{"formula": "Pd3Pt2Ag3", "sg": "Amm2", "xc": "hybrid DFT (HSE06)", "calculated bandgap [eV]": 0.00}
{"formula": "europium dicarbide (100) surface", "sg": "I4/mmm", "case": "5.7 Å thick film", "xc": "DFT-PBEsol", "nearest-neighbor distance averaged over all atoms [Å]": 1.709, "distance between the top and bottom atomic planes of the slab [Å]": 3.817, "shortest interatomic contact [Å]": 1.269}